Computed values

* gaseous Ru(allyl)2(cod), cod: 1,5-cyclooctadiene: PBE0-D3(BJ) shortest Ru-C distance, centre to ligand 2.168 angstrom, maximum Ru-C distance between the central atom and its ligands 2.249 angstrom, partial charge on the central Ru from IAO population analysis 0.79 e, Q_Bader of the central Ru 0.73 e
* gaseous Ru(allyl)I(CO)⁻, doublet, anion of: (allyl)(carbonyl)iodoruthenium: ωB97X-D3(BJ) shortest Ru–C bond length (central atom to ligand) 1.847 angstrom, longest Ru(center)–C(ligand) distance 2.228 angstrom, Ru–I interatomic distance 2.690 angstrom, θ_C-Ru-I 98 degrees, C-Ru-allyl angle 130 degrees, I-Ru-allyl angle 131 degrees
* gaseous Ru(EtCp)Me(CO)2⁺, doublet, cation of: dicarbonyl(ethylcyclopentadienyl)(methyl)ruthenium: ωB97X-D3(BJ) shortest Ru–C bond length (central atom to ligand) 1.941 angstrom, longest Ru(center)–C(ligand) distance 2.296 angstrom, smallest angle subtended at ruthenium by two bonded carbon atoms 81 degrees, θ_max(C–Ru–C) 100 degrees, smallest C-Ru-EtCp angle 112 degrees, largest C-Ru-EtCp angle 130 degrees
* gaseous Ru(PhEt)(cod), name: (1,5-cyclooctadiene)(ethylbenzene)ruthenium: ωB97X-D3(BJ) shortest Ru–C bond length (central atom to ligand) 2.111 angstrom, longest Ru(center)–C(ligand) distance 2.261 angstrom, PhEt-Ru-cod angle 179 degrees
* gaseous Ru(MeCp)(dmpd)⁺, doublet, cation of: (2,4-dimethylpentadienyl)(methylcyclopentadienyl)ruthenium: ωB97X-D3(BJ) shortest Ru–C bond length (central atom to ligand) 2.172 angstrom, longest Ru(center)–C(ligand) distance 2.247 angstrom, MeCp-Ru-dmpd angle 164 degrees
* gaseous Ru(allyl)Cl(CO)⁻, doublet, anion of: (allyl)(carbonyl)chlororuthenium: ωB97X-D3(BJ) shortest Ru–C bond length (central atom to ligand) 1.844 angstrom, longest Ru(center)–C(ligand) distance 2.227 angstrom, Ru–Cl interatomic distance 2.422 angstrom, θ_C-Ru-Cl 99 degrees, C-Ru-allyl angle 128 degrees, Cl-Ru-allyl angle 132 degrees
* gaseous Ru(CO)4(OH2), name: aquatetracarbonylruthenium: ωB97X-D3(BJ) shortest Ru–C bond length (central atom to ligand) 1.849 angstrom, longest Ru(center)–C(ligand) distance 1.953 angstrom, Ru–O distance (center to ligand) 2.251 angstrom, smallest angle subtended at ruthenium by two bonded carbon atoms 90 degrees, θ_max(C–Ru–C) 122 degrees, smallest C–Ru–O valence angle 90 degrees
* gaseous Ru(allyl)I(CO), name: (allyl)(carbonyl)iodoruthenium: ωB97X-D3(BJ) shortest Ru–C bond length (central atom to ligand) 1.788 angstrom, longest Ru(center)–C(ligand) distance 2.139 angstrom, Ru–I interatomic distance 2.546 angstrom, θ_C-Ru-I 100 degrees, C-Ru-allyl angle 97 degrees, I-Ru-allyl angle 163 degrees
* gaseous RuCp(SiH3)(CO)⁻, doublet, rearranged, anion of: carbonyl(cyclopentadienyl)(silyl)ruthenium: ωB97X-D3(BJ) shortest ruthenium–carbon distance 1.820 angstrom, Ru–Si interatomic distance 2.336 angstrom
* gaseous Ru(CO)3: PBE0-D3(BJ) shortest Ru-C distance, centre to ligand 1.799 angstrom, maximum Ru-C distance between the central atom and its ligands 1.918 angstrom, partial charge on the central Ru from IAO population analysis 0.17 e, Q_Bader of the central Ru 0.53 e
* gaseous RuCpCl(CO)⁻, doublet, anion of: carbonylchloro(cyclopentadienyl)ruthenium: ωB97X-D3(BJ) shortest Ru–C bond length (central atom to ligand) 1.816 angstrom, longest Ru(center)–C(ligand) distance 2.317 angstrom, Ru–Cl interatomic distance 2.379 angstrom, θ_C-Ru-Cl 98 degrees, θ(C-Ru-Cp) 131 degrees, θ(Cl-Ru-Cp) 131 degrees
* gaseous Ru(CO)3(py), name: tricarbonyl(pyridine)ruthenium: ωB97X-D3(BJ) shortest Ru–C bond length (central atom to ligand) 1.862 angstrom, longest Ru(center)–C(ligand) distance 1.906 angstrom, Ru–N interatomic distance 2.158 angstrom, smallest angle subtended at ruthenium by two bonded carbon atoms 89 degrees, θ_max(C–Ru–C) 138 degrees, smallest C–Ru–N valence angle 92 degrees
* gaseous RuCp(allyl)(CO)⁻, doublet, rearranged, anion of: (allyl)(carbonyl)(cyclopentadienyl)ruthenium: ωB97X-D3(BJ) (remark: the ion is at best metastable) shortest ruthenium–carbon distance 1.816 angstrom
* gaseous Ru(C2H4)(CO)2, name: dicarbonyl(ethylene)ruthenium: ωB97X-D3(BJ) shortest Ru–C bond length (central atom to ligand) 1.789 angstrom, longest Ru(center)–C(ligand) distance 2.152 angstrom, C-Ru-C bond angle 87 degrees, smallest C-Ru-C2H4 angle 98 degrees, largest C-Ru-C2H4 angle 139 degrees
* gaseous RuMe(CO)2, name: dicarbonyl(methyl)ruthenium: ωB97X-D3(BJ) shortest Ru–C bond length (central atom to ligand) 1.814 angstrom, longest Ru(center)–C(ligand) distance 2.083 angstrom, smallest angle subtended at ruthenium by two bonded carbon atoms 92 degrees, θ_max(C–Ru–C) 174 degrees